Calculated properties

Crystal	Space group	Method	Remark	Result
Cu2NiIrO6	R3	r2SCAN+U	-	enthalpy of formation -0.87 eV per atom
Cu1 Pt1 Rh1 Sc1	Pmmm	r²SCAN	-	⟨V_Bader⟩(Sc) 9.3 Å³; ⟨V_Bader⟩(Rh) 17.4 Å³; ⟨V_Bader⟩(Pt) 19.9 Å³; ⟨V_Bader⟩(Cu) 12.1 Å³
Gd1 Ir1 Si1	Pnma	r²SCAN	metallic, and in good metals electrons carry most of the heat	B/G 2.10; longitudinal sound velocity vL 4.48 km s⁻¹; shear-wave speed cs 2.42 km s⁻¹; average sound velocity 2.70 km s⁻¹; Debye temperature 306 K; amorphous limit of the lattice thermal conductivity 0.75 W m-1 K-1
Cr1 F4 Mg1	C2/c	r2SCAN+U	-	EFG Vzz (Mg) -1.01 ×10²¹ V/m²; asymmetry parameter of the electric field gradient at Mg 0.39; Mg quadrupolar coupling magnitude 4.86 MHz; highest zero-field quadrupole resonance frequency of the Mg nuclei 1.42 MHz; EFG Vzz (Cr) -1.92 ×10²¹ V/m²; asymmetry parameter of the electric field gradient at Cr 0.83
Nb5 O9	P1̄	r²SCAN	-	minimum Nb–O interatomic distance 1.89 Å
Ag1 Ca1 La2	Immm	r²SCAN	-	⟨V_Bader⟩(Ca) 17.6 Å³; ⟨V_Bader⟩(La) 36.7 Å³; ⟨V_Bader⟩(Ag) 37.6 Å³
Co1 Cu2 Y8	C2/m	r²SCAN	metallic, and in good metals electrons carry most of the heat	B/G 2.17; longitudinal sound velocity vL 4.00 km s⁻¹; shear-wave speed cs 2.14 km s⁻¹; average sound velocity 2.39 km s⁻¹; Debye temperature 241 K; amorphous limit of the lattice thermal conductivity 0.53 W m-1 K-1
Mn1 Se4 V1	C2/m	r2SCAN+rVV10	-	spontaneous magnetization 0.39 T; electron spin polarisation at εF 60 %
Ba6 Rh2 Se1	Pnnm	r²SCAN	-	volume per atom 43.9 Å³/atom
Ra2OBrF	P3m1	r2SCAN+rVV10	-	⟨V_Bader⟩(Ra) 31.2 Å³; ⟨V_Bader⟩(O) 21.9 Å³; ⟨V_Bader⟩(Br) 41.5 Å³; ⟨V_Bader⟩(F) 16.1 Å³
Na2CuCl4	C2/m	r²SCAN	-	net magnetic moment μ 0.00 μ_B/atom
Al1 In1 La2 Pd4	P3̄m1	r²SCAN	-	imaginary part of the dielectric constant due to interband transitions at 3 eV 10; imaginary part of the dielectric constant due to interband transitions at 5 eV 7.0